compound, symmetry, system, functional, result, lab value
Sn4Pt3PdS4, P-1, -, r2SCAN+rVV10, mass density 9.13 g/cc; energy relative to competing phases 14 meV atom⁻¹; E_coh 4.72 eV/atom, -
Pd2Co, I4/mmm, -, DFT-r2SCAN, mass density 10.92 g/cc; energy relative to competing phases -8 meV atom⁻¹; E_coh 4.33 eV/atom; density of states at the Fermi level 0.68 per eV per atom, -
Bi2O3, I-43d, -, DFT-r2SCAN, mass density 7.06 g/cc; energy relative to competing phases 161 meV atom⁻¹; E_coh 3.74 eV/atom, "Bi2O3 (monoclinic, P21/c): cohesive energy = 3.573 eV per atom (0 K); Bi2O3 (α, P21/c): density = 9.2 g/cm³ (directly measured density)"
BiAsO4, P21/m, -, DFT-r2SCAN, mass density 6.48 g/cc; energy relative to competing phases 7 meV atom⁻¹; E_coh 4.17 eV/atom, BiAsO4 (phase not stated): density = 7.14 g/cm³
KBa7Cu4As7O32S, Pm, -, r2SCAN+U, mass density 4.33 g/cc; energy relative to competing phases 18 meV atom⁻¹, -
Cu7Pt12Pd12Ir, P4/mmm, -, DFT-r2SCAN, mass density 15.40 g/cc; energy relative to competing phases 21 meV atom⁻¹; E_coh 4.82 eV/atom; density of states at the Fermi level 0.96 per eV per atom, -
Mg15Sr32SiP32, Cm, -, LAK, mass density 3.20 g/cc; energy relative to competing phases 25 meV atom⁻¹, -
SbO5SF, P21/c, -, r2SCAN+rVV10, mass density 4.34 g/cc; energy relative to competing phases 29 meV atom⁻¹; E_coh 4.13 eV/atom, -
Al2Ba3P4, Pnma, -, DFT-r2SCAN, mass density 3.97 g/cc; energy relative to competing phases -13 meV atom⁻¹; E_coh 4.17 eV/atom, "Al2Ba3P4 (orthorhombic): density = 4.042 g/cm³ (200 K, calculated from X-ray cell)"
GaIn5Pt3Rb, Pmmn, -, DFT-r2SCAN, mass density 8.78 g/cc; energy relative to competing phases 55 meV atom⁻¹; E_coh 3.76 eV/atom; density of states at the Fermi level 0.37 per eV per atom, -
CrRbO2, R-3m, -, DFT-r2SCAN, mass density 5.43 g/cc; energy relative to competing phases 44 meV atom⁻¹; E_coh 4.50 eV/atom, -
VGeSi, P4/nmm, -, DFT-r2SCAN, mass density 5.78 g/cc; energy relative to competing phases 144 meV atom⁻¹; E_coh 4.62 eV/atom; density of states at the Fermi level 0.45 per eV per atom, -
CaTe2O7, Imma, -, DFT-r2SCAN, mass density 5.07 g/cc; energy relative to competing phases 34 meV atom⁻¹; E_coh 4.17 eV/atom, -
CaBa2As2, P21/c, -, r2SCAN+rVV10, mass density 4.39 g/cc; energy relative to competing phases 4 meV atom⁻¹; E_coh 3.94 eV/atom, -
BePt5Hf, P4/mmm, -, DFT-r2SCAN, mass density 18.33 g/cc; energy relative to competing phases 30 meV atom⁻¹; E_coh 6.39 eV/atom; density of states at the Fermi level 0.52 per eV per atom, -
GdYBiSc3O12, P1, -, DFT-r2SCAN, mass density 5.94 g/cc; energy relative to competing phases 143 meV atom⁻¹; E_coh 5.86 eV/atom, -
Hg3O5As, P21/c, -, DFT-r2SCAN, mass density 8.76 g/cc; energy relative to competing phases -8 meV atom⁻¹; E_coh 2.85 eV/atom, -
Tc8CrW3Si4, Pm-3m, -, DFT-r2SCAN, mass density 11.28 g/cc; energy relative to competing phases -3 meV atom⁻¹; E_coh 6.33 eV/atom; density of states at the Fermi level 0.50 per eV per atom, -
CoCaSi, P4/nmm, -, DFT-r2SCAN, mass density 3.87 g/cc; energy relative to competing phases 7 meV atom⁻¹; E_coh 4.30 eV/atom; density of states at the Fermi level 0.43 per eV per atom, -
BiLaO, P4/nmm, -, r2SCAN+rVV10, mass density 8.25 g/cc; E_coh 5.65 eV/atom; density of states at the Fermi level 0.153 per eV per atom, -
Zn2GeSiP4, I-4, -, DFT-r2SCAN, mass density 3.80 g/cc; energy relative to competing phases 0 meV atom⁻¹; E_coh 3.48 eV/atom, -
Y3Sc2Al3O12, Ia-3d, -, DFT-r2SCAN, mass density 4.46 g/cc; energy relative to competing phases -14 meV atom⁻¹; E_coh 6.97 eV/atom, -
CdSnF6, R-3, -, r2SCAN+rVV10, mass density 5.05 g/cc; E_coh 3.90 eV/atom, -
Cs5As3O10, P212121, -, r2SCAN+rVV10, mass density 4.64 g/cc; energy relative to competing phases -14 meV atom⁻¹; E_coh 4.15 eV/atom, -
NiGa, Cmcm, -, DFT-r2SCAN, mass density 8.57 g/cc; energy relative to competing phases 158 meV atom⁻¹; E_coh 3.99 eV/atom; density of states at the Fermi level 0.48 per eV per atom, -
VIn5Hg2K8Te16, I-4m2, -, r2SCAN+rVV10, mass density 5.24 g/cc; energy relative to competing phases 36 meV atom⁻¹; E_coh 2.88 eV/atom, -
Zr15Lu16PO55N, Pm, -, DFT-r2SCAN, mass density 6.19 g/cc; energy relative to competing phases 137 meV atom⁻¹; E_coh 7.23 eV/atom, -
TaC, P63/mmc, -, DFT-r2SCAN, mass density 14.21 g/cc; energy relative to competing phases 51 meV atom⁻¹; E_coh 8.38 eV/atom; density of states at the Fermi level 0.29 per eV per atom, "TaC (B1, Fm-3m): cohesive energy = 1635 kJ/mol; TaC (NaCl type, Fm-3m): density = 14.5 g/cm³ (X-ray density)"
Ga2Be4Th5Si5, P-6m2, -, DFT-r2SCAN, mass density 7.70 g/cc; energy relative to competing phases 42 meV atom⁻¹; E_coh 5.23 eV/atom; density of states at the Fermi level 0.21 per eV per atom, -
MoRe3C2, P-6m2, -, DFT-r2SCAN, mass density 16.08 g/cc; energy relative to competing phases 4 meV atom⁻¹; E_coh 7.34 eV/atom; density of states at the Fermi level 0.28 per eV per atom, -
ZnSrO2, P4/mmm, -, DFT-r2SCAN, mass density 5.58 g/cc; energy relative to competing phases 164 meV atom⁻¹; E_coh 4.40 eV/atom, -
Pd2Ta2C, P-3m1, no spin, DFT-r2SCAN, mass density 13.35 g/cc; E_coh 6.74 eV/atom; density of states at the Fermi level 0.512 per eV per atom, -